Calculated properties

crystal, space group, system, theory, remark, ΔE vs. lowest-energy terrace site [eV]
cubic nickel monoaluminide, Pm-3m, "atomic Cl adsorbate on the (110)-oriented surface, unreconstructed vicinal (5 4 -1) surface, step along [1-11], 10.5 Å terraces, one Cl per 9.9 Å of step, Cl at mid-terrace bonded to 1 terrace Ni and 2 terrace Al", RPBE on rescaled PBEsol geometries, not checked against measurements, 0.00
cubic copper, Fm-3m, "atomic B adsorbate on the (111)-oriented surface, unreconstructed, B step (close-packed, triangular microfacet), vicinal (332), terrace width 11.7 Å, 1 B per 7.6 Å of step, B at the step bonded to 1 step-foot, 2 step-edge and 2 terrace Cu", r²SCAN+rVV10 on rescaled PBEsol geometries, not checked against measurements, -0.87
Co, Fm-3m, "adsorbed atomic H on the (111) surface, unreconstructed, with the B step (close-packed, with a triangular microfacet), on the vicinal (332) surface with terraces 11.3 Å wide, one H per 7.3 Å of step, with H at the step, in an fcc hollow, bonded to 2 Co of the step's edge and 1 Co of the terrace", r²SCAN+rVV10 on rescaled PBEsol geometries, not checked against measurements, -0.02
Ru, P63/mmc, "adsorbed atomic Si on the (0001) surface, unreconstructed, with the B step (close-packed, with a triangular microfacet), on the vicinal (01-19) surface with terraces 10.5 Å wide on average, between A and B steps in turn, one Si per 8.1 Å of step, with Si at the step, bonded to 1 Ru of the step's foot, 2 Ru of the terrace and 2 Ru of the step's edge", RPBE on rescaled PBEsol geometries, not checked against measurements, -0.68
TiN, Fm-3m, "adsorbed atomic O on the (100) surface, unreconstructed, with the step along [010], on the vicinal (501) surface with terraces 10.5 Å wide, one O per 8.4 Å of step, with O at the step, bonded to 1 Ti of the step's foot and 1 Ti of the step's edge", RPBE on rescaled PBEsol geometries, "not checked against measurements; a single point with large forces left, so relaxing it would change the energy", -1.17
cubic iridium, Fm-3m, "atomic F adsorbate on the (111)-oriented surface, F adsorbed at the close-packed B step (triangular microfacet) of unreconstructed stepped (332) with 12.5 Å wide terraces, coordinated to 1 edge Ir, one adsorbate every 8.1 Å along the step", DFT (PBEsol), not checked against measurements, -0.56